Simulation summary

* bare molybdenum(110) versus amorphous SiO<sub>2</sub>, OH coverage 4.1 nm⁻², initial uptake of MoCl5 after the inhibitor imidazole (100 Pa; a full layer wherever it stays), precursor at 10 Pa: transition-state theory on r2SCAN+rVV10 (no better than guessing on published processes) (remark: this method missed its lab check on sticking probabilities; first steps on ideal surfaces, not a film's selectivity; one patch of a glass that a learned potential made; the slab has a lower form; this approach missed its lab check on selectivity; uptake on Mo(110) may be too high; uptake on SiO2 may be too low) log10 of the uptake selectivity for Mo(110) over SiO<sub>2</sub> (ratio of rates) at 250 °C 1.0, log10 of the uptake selectivity for Mo(110) over SiO<sub>2</sub> (ratio of rates) at 400 °C 1.8, log10 of the uptake selectivity for Mo(110) over SiO<sub>2</sub> (ratio of rates) at 550 °C 2.2